zinc-blende SnGe
functional: PET-OMAD-S (machine-learned potential)
atomic volume: 29 Å^3/atom

Ga₂NAs (P3m1), neutral gallium-on-arsenic antisite defect (Ga_As), 36-site supercell
functional: r²SCAN
DOS within ~0.4 eV of EF: 0.104 states/eV per atom

Pb2ZrTiO6 (Amm2), (010) surface, 12.0 Å film
functional: SevenNet-l3i5 (machine-learned potential)
surface energy per unit area: 0.6 J m-2

Mn2SbBi (P-6m2), (11-20) surface, 6.3 Å film
functional: WC
DOS within ~0.2 eV of EF: 0.513 states/eV per atom
near-EF spin polarization: -9.04 %
highest spin magnetic moment among all atomic sites: 4.057 Bohr magnetons